Calculated properties

When inward diffusion of N at the Ti(0001) surface (1.9 N atoms/nm², from its most stable site up to 2.15 Å deep to that 2.15 to 4.3 Å deep) is calculated with rev-vdW-DF2 (remark: this method missed its lab check; magnetic, but relaxed without spin), the overall activation barrier E_a (not ZPE-corrected) is 1.59 eV, the shift in activation energy due to zero-point vibrations is -0.04 eV and the pre-exponential factor at 300 °C is 1e+13 s⁻¹.
We ran PBE0-D3(BJ)/SMD//B3LYP-D4 on the aqueous cleavage of the Si-O bond of the silicon oxynitride cluster model Si(NH2)2(OH)-OSiH3 by HF2⁻ with NH4⁺ (3 more waters included explicitly, 1 mol dm⁻³ etchant with its components already associated, proceeds associatively) (remark: this method missed its lab check; the change with temperature is unreliable; probably overstates the barrier, as another protonated group would leave first) and found that its log10 of the Eyring rate constant per bond (s⁻¹) at 80 °C and 1 M preassociated etchant is 0.7.
When an O atom (bonded to 2 Ga and 1 Zn; 2.79 Å from the defect) at an O vacancy (charge 0; the missing O was bonded to 1 Ga and 2 Zn; nearest metals Ga at 1.4 Å, Zn at 1.5 Å, Zn at 1.8 Å, Ga at 3.3 Å and Ga at 3.4 Å) in amorphous Ga-Zn oxide (Ga:Zn = 1:1) is calculated with DFT (r2SCAN) (remark: not checked against measurements; a learned potential made the glass; with the core hole its sign may differ), the initial-state ΔBE(O 1s) vs. the O mean in the defect-free film is -0.40 eV and the initial-state oxygen 1s core-electron binding energy minus that of the same atom without the defect is -0.05 eV.
We ran rev-vdW-DF2 on an ordered monolayer of the alkene C9H10 (Si-H* + R-CH=CH2 → Si-CH2CH2R*, R = benzyl) on H–Si(111) (one H on each surface Si) (remark: not checked against measurements; a small difference, which magnifies errors) and found that its reaction energy ΔE_r per molecule inserted into the monolayer (from 3.13 to 3.91 molecules/nm², negative if downhill) is -1.9 eV and its reaction energy ΔE_r per molecule inserted into the monolayer (from 3.91 to 5.21 molecules/nm², negative if downhill) is -0.2 eV.
When a recoiling O atom in indium gallium zinc oxide (Ga/Zn-ordered layered cell with b shortest and c longest, coordinated by 2 Ga and 2 Zn, 182-atom cell, 0 K, kick direction [0.08 1 0.03], 40° off the closest bond direction, missing the O atom 3.2 Å downrange by 0.6 Å, one MD trajectory at 17.2 eV recoil energy) is calculated with r2SCAN molecular dynamics (remark: may be off, as a trajectory didn't conserve energy well; may depend on the k-points and the cell's size), the potential energy relative to the perfect crystal at 28.32 fs is 11.22 eV, the potential energy relative to the perfect crystal at 42.61 fs is 9.85 eV, the potential energy relative to the perfect crystal at 64.23 fs is 12.43 eV, the potential energy relative to the perfect crystal at 93.38 fs is 12.84 eV, the potential energy relative to the perfect crystal at 141.9 fs is 12.15 eV and the potential energy relative to the perfect crystal at 207.67 fs is 10.12 eV.
When a carbon-for-phosphorus substitution adjacent to a vacancy on the phosphorus sublattice in zinc-blende indium monophosphide (charge 0, C1 symmetry, atom: the defect's C, with 4 In as neighbours) is calculated with DFT (r2SCAN), the ω_E (stiffest axis, all other atoms clamped) is 551 cm-1, the middle principal Einstein frequency of the atom with the rest of the lattice held fixed is 517 cm-1 and the single-atom vibrational frequency in the softest direction with all other atoms frozen is 467 cm-1.
We ran DFT (PBEsol) on As grain-boundary diffusion in the Σ = 11 (113)[1-10] symmetric tilt GB of FCC Rh (remark: the same calculation in r2SCAN missed its lab check) and found that its E_seg relative to the most stable bulk Rh site (negative = bound) is -0.50 eV.
When an O atom (neighbours Ga at 1.82 Å (which has 4 O), Ga at 1.91 Å (5 O), Ga at 2.01 Å (6 O)) in amorphous Ga-Zn-O with Ga:Zn = 5:1 (pristine, quenched model 7, 1 eV broadening, energies calibrated against the measured ZnO peak) is calculated with r2SCAN with a full core hole (remark: not checked against measurements; a learned potential made the glass), the O K-edge absorption intensity at the top of peak 1 of 2 (as a cross section) is 1.07 Mb and the σ_peak (O K-edge, 2nd of 2 peaks) is 1.01 Mb.
When K on Si's site in Si2CN4 (Aea2) is calculated with DD-RSH-CAM, the nearest-neighbour K–N distance, charge state +3 is 2.68 angstrom, the displacement of K from the lattice site in charge state +3 is 3.81 angstrom, the nearest-neighbour K–N distance, charge state +1 is 2.73 angstrom, the displacement of K from the lattice site in charge state +1 is 3.05 angstrom, the nearest-neighbour K–N distance, charge state 0 is 2.58 angstrom and the displacement of K from the lattice site in charge state 0 is 1.62 angstrom.
When GaN:Be,Si (12.5 and 12.5 cat%, respectively), layered hexagonal structure with the layers fixed flat (fully relaxed, single Ga36Be6Si6N48 SQS) is calculated with r2SCAN+rVV10 (remark: not checked against measurements), the a-axis length is 3.211 angstrom and the lattice constant c is 4.687 angstrom.
We ran DFT (r2SCAN) on V_Si near the Si2N2O/Si(001) interface (7.8 Å on the Si side of interface 1, site bonded to 4 Si atoms) (remark: one site in one model; one charge is only metastable; a nearby site is lower; a lower state of another sort isn't counted; the same calculation in HSE06 missed its lab check) and found that its defect level (+2/+1) above E_V of silicon is -0.25 eV, its defect level (+1/0) above E_V of silicon is -0.09 eV and its defect level (-1/-2) above E_V of silicon is 0.78 eV.
We ran DFT (r2SCAN) on an O atom (bonded to 3 Ga; 2.89 Å from the defect) at an O vacancy (charge +2; the missing O was bonded to 3 Ga; nearest metals Ga at 2.4 Å, Ga at 2.8 Å, Ga at 2.9 Å, Ga at 3.2 Å and Ga at 3.3 Å) in amorphous In-Ga-Zn-O (In:Ga:Zn = 1:4:1) (remark: not checked against measurements; a learned potential made the glass; includes a lasting rearrangement of the glass; without the cell's charged background, about 0.2 eV higher per unit of positive charge; with the core hole its sign may differ) and found that its initial-state ΔBE(O 1s) vs. the O mean in the defect-free film is -0.12 eV and its initial-state oxygen 1s core-electron binding energy minus that of the same atom without the defect is 0.04 eV.
When an O atom (bonded to 2 In and 1 Zn; 2.61 Å from the defect) at interstitial H (charge -1; as H on metal; nearest metals Zn at 1.7 Å, In at 1.9 Å, In at 3.1 Å, Zn at 3.2 Å and In at 3.2 Å) in amorphous In-Ga-Zn-O (In:Ga:Zn = 4:1:1) is calculated with HSE06 on r2SCAN geometries (remark: such values missed their lab check; a learned potential made the glass; usually not the lowest form at this charge), the NQCC C_Q for ¹⁷O is 6.07 MHz.
When the Si-Ge oxidation reaction of Si(OH)3-Ge(SiH3)3 (a molecular model of SiGe) with aqueous peroxyacetic acid (1 M etchant, +3 explicit H2O, multi-step oxidation) is calculated with ωB97M-V/SMD//B3LYP-D4 (remark: this method missed its lab check), the Gibbs energy change ΔG for forming the prereaction complex from the separated reactants at 25 °C is 13.3 kJ/mol, the ΔG_TS1 referenced to the separate reactants (Si–O bond making and H transfer, T = 25 °C) is 71.0 kJ/mol, the G(adduct intermediate) − G(separated reactants) at 25 °C is 61.9 kJ/mol, the relative Gibbs energy of TS2 at 25 °C (forming Ge–O, breaking Si–Ge and O–O, separated reactants = 0) is 74.1 kJ/mol and the ΔG of the product complex vs. separated reactants (25 °C) is -441.5 kJ/mol.
When the recoil ejection of Ni from the surface of bare NiSi(010), in the setting Pnma, whose b is the shortest axis (0 K, 1.13 nm² cell, Ni kicked outward along the normal, 3 Ni-Ni and 4 Ni-Si bonds to the surface, 0.03 Å below the topmost atom) is calculated with PBEsol on r2SCAN geometries (remark: not checked against measurements), the single-point removal energy of neutral Ni with no geometry optimization is 6.79 eV.
When C on O's site in HfZrO4 (Pc) (on the O site with 2 Hf + 2 Zr neighbours at a mean 2.19 Å, net spin 0 μB at charge +4 and 1 μB at charge +3, in a metastable form at charge +4) is calculated with HISS (remark: it has rearranged away from the named sites), the generalized coordinate change ΔQ, charge states +4/+3 is 3.15 amu^½ Å and the max. atomic displacement, +4/+3 is 0.21 angstrom.
When the reaction Si-O + HF → Si-F + H-O of one molecule with one Si-O bond in amorphous Y2Si2O7 network (one reaction site chosen for a low transition state: 1.57 Å bond, attacked Si 4-fold coordinated by O, leaving O linked to 1 Si and 2 Y, making angles of 125° and 140° with the bond) is calculated with transition-state theory on r2SCAN+rVV10 (remark: not checked against measurements; a learned potential made the glass; other bonds change too; may be several orders of magnitude too high; the search is unsure in glasses with a metal; the highest of 2 saddles; includes the molecule's move from another atom, where it may react more easily; the attacked bond doesn't fully break; no tunnelling or back reaction), the common logarithm of the rate constant in s⁻¹ at T = 25 °C, given a molecule neighboring the bond is 9.2.
When Cr at the [1-100](11-22) STGB in hcp Ru (tilt axis [1-100], boundary plane (11-22)) (1 solute atom per 0.95 nm²) is calculated with RPBE (remark: only its sign in r2SCAN was checked against measurements), the ΔW_sep per solute atom (Rice-Wang), solute at the most stable site of either fracture surface, negative for embrittlement is -0.06 eV.
When the addition reaction WOF4 + HBr → W(OH)BrF4 in the gas phase is calculated with transition-state theory with Eckart tunneling on ωB97M-V//ωB97X-D3(BJ) (remark: not checked against measurements; may be far slower at low pressure), the common logarithm of the limiting high-pressure reaction probability per collision at 100 °C is -16.0, the common logarithm of the limiting high-pressure reaction probability per collision at 200 °C is -13.4, the common logarithm of the limiting high-pressure reaction probability per collision at 300 °C is -11.8 and the common logarithm of the limiting high-pressure reaction probability per collision at 400 °C is -10.5.
We ran HSE06 ΔSCF on r2SCAN+rVV10 geometries on a surface F atom (bonded to 2 Hf, and to Hf of the adsorbate; 0.1 Å above the adsorbate-free surface's top heavy atom) beside intact adsorbed Hf(NMe2)4 on fluorinated monoclinic HfO2(001), with 7.6 bridging F per nm² (coverage 0.95 per nm²) (remark: its lab check passed, but had no case like this; one of several forms of this termination; the surface is metastable, as it has a lower form) and found that its F 1s binding energy (referenced to the vacuum level of the adsorbate-free surface, calibrated to one measured line) is 691.35 eV.
We ran DFT (r2SCAN) on an aluminum-for-gallium substitution adjacent to a vacancy on the gallium sublattice in wurtzite gallium mononitride (P63mc) (charge -2, C1 symmetry, local vibrational mode: the 3rd highest of 5 found about its light atoms, in a phonon gap) and found that its normalized kinetic energy distribution (KED) weight in the mode for a neighboring N atom 1.90 Å away from the defect's Al is 0.02 and its vibration angle of the defect's Al atom with respect to the c-axis is 74 deg.
We ran PBEsol on HSE06 geometries on Ca on Y's site next to Hf on Y's site in cubic Y2O3 (Ia-3) (charge -1, spin 1/2, on the Y site with 6 O at a mean 2.28 Å and the Y site with 6 O at a mean 2.28 Å, about C1 symmetry, nucleus: Ca with 6 O at 2.35 to 2.46 Å, part of the defect, 5.4 Å from the atom with the most spin) (remark: the isotropic part lacks core polarization) and found that its a_iso for calcium-43 is -1.50 MHz and its anisotropic ⁴³Ca hyperfine constant b (A∥ = a + 2b) is -0.02 MHz.
When an O atom (bonded to 3 In and 2 Zn; 3.55 Å from the defect) at interstitial H (charge +1; as a hydroxyl; nearest metals In at 2.3 Å, In at 2.5 Å, In at 2.6 Å, Zn at 2.7 Å and In at 2.8 Å) in amorphous In-Ga-Zn-O (In:Ga:Zn = 3:2:1) is calculated with DFT (r2SCAN) (remark: not checked against measurements; a learned potential made the glass; without the cell's charged background, about 0.2 eV higher per unit of positive charge; with the core hole its sign may differ), the initial-state ΔBE(O 1s) vs. the O mean in the defect-free film is 0.09 eV and the initial-state oxygen 1s core-electron binding energy minus that of the same atom without the defect is 0.20 eV.
We ran PW6B95-D3(BJ)//ωB97X-D3(BJ) on the product-side complex on the gas-phase silylation pathway from Rh(CH2CHCH2)3 + Si2Cl6 to Rh(CH2CHCH2)2(SiCl3) + SiCl3CH2CHCH2 (singlet state) (remark: not checked against measurements) and found that its enthalpy relative to the separated reactants at 298 K is -144.1 kJ/mol.
When atomic oxygen occupying a subsurface interstice of cobalt/silicon-terminated CoSi2(110) (8 O* per cell, areal density 9.9 nm⁻², weakest-binding one moved to its minimum-energy site in the first 2.15 Å under the surface, other O* staying adsorbed) is calculated with rev-vdW-DF2 (remark: metastable, as a structure with a displaced host atom lies lower), the O vib. freq. (fixed host, min. of 3 modes) is 291 cm-1, the median of the three oxygen vibration frequencies in the rigid-lattice approximation is 546 cm-1 and the ν_max(O) (highest of 3 modes, fixed host) is 773 cm-1.
We ran HSE06-D3(BJ)//r2SCAN+rVV10 on the etch step (*N)SiF3 + HF(g) → *NH + SiF4(g) (HF breaking the last Si-N back bond; once the site has reacted with 2 HF; the site also has a dative bond) on β-Si3N4(0001) with surface densities of 6.0 NH2/nm² and 6.0 NH/nm² (surface unit cell of 1.50 nm²) (remark: not checked against measurements; other bonds change too; the by-product is still bonded; the reference surface relaxed to a lower form) and found that its reaction energy before product desorption, relative to the separated reactants is -1.25 eV and its energy change on desorption of the gaseous product is 0.76 eV.
We ran DD-r2SCAN on a germanium-for-silicon substitution adjacent to a nitrogen-for-oxygen substitution in low quartz (silicon(IV) oxide) (lowest-energy structure taken separately for each charge) (remark: the supercell may bias an open shell's anisotropy; not checked against measurements) and found that its biaxial strain coefficient of the formation energy, (001) plane, tensile strain positive, charge state q = 0 is -24 meV/%, its dE_f/dε for uniaxial stress ∥ [100] (ε > 0 in tension, q = 0, min. over orientations) is -24 meV/% and its highest slope of formation energy vs. tensile strain among defect orientations, uniaxial stress along [100], charge 0 is -3 meV/%.
When an O atom (bonded to 3 In and 1 Ga; 3.69 Å from the defect) at interstitial H (charge +1; as a hydroxyl; nearest metals Zn at 2.2 Å, In at 2.4 Å, In at 2.6 Å, Ga at 2.6 Å and In at 2.9 Å) in amorphous In-Ga-Zn-O (In:Ga:Zn = 3:1:1) is calculated with HSE06 on r2SCAN geometries (remark: such values missed their lab check; a learned potential made the glass), the NQCC C_Q for ¹⁷O is 3.36 MHz.
When the dissociation of adsorbed MoO2Br2 into adsorbed MoOBr2 and O on I-covered, Si-terminated tetragonal MoSi2(112) (5.6 I nm⁻²) (1.24 nm² surface supercell) is calculated with RPBE//rev-vdW-DF2 (remark: the barrier may be too high, as the path starts above the reactants' lowest state; the surface itself rearranges; the layer rearranges into a higher form than its reference, and a lower one may exist; the search may have missed a lower arrangement of the layer), the transition-state energy relative to the gas-phase reactant is 1.75 eV and the TS energy shift, covered minus clean surface, gas-referenced is 2.78 eV.
When the reaction NiCp(NO)* → Ni(Cp)* + NO* on Al/Ni-terminated NiAl(110) precovered with 6.4 CH3 per nm² (0.94 nm² cell) is calculated with r2SCAN+rVV10//rev-vdW-DF2 (remark: the same calculation in rev-vdW-DF2 missed its lab check on clean surfaces' barriers; the saddle has no imaginary mode on a rigid slab), the activation energy (E_a) relative to the adsorbed reactant state is 0.82 eV, the transition-state energy relative to the gas-phase reactant is -1.12 eV and the TS energy shift, covered minus clean surface, gas-referenced is 0.76 eV.
We ran DFT (r2SCAN) on a V_N–Cl complex near the pseudomorphic Al0.25Ga0.75N/GaN(0001) interface (Ga-face GaN(0001)/Al0.25Ga0.75N, interface no. 1, 1.6 Å on the GaN side) (remark: one site in one model; shallow levels aren't counted) and found that its stable charge from the valence band maximum to the conduction band minimum of GaN is 2 e.
We ran PBEsol ΔSCF on r2SCAN geometries on a boron-for-silicon substitution adjacent to a beryllium-for-silicon substitution in 4H-carborundum (P63mc) (4H polytype, charge -1, on the Si site with 4 C at 1.89 to 1.90 Å, atom: B with 4 C at 1.61 to 1.96 Å, part of the defect) (remark: such values missed their lab check, which had only other elements) and found that its B 1s binding energy minus that of boron substituting for silicon in charge state -1 is 0.08 eV.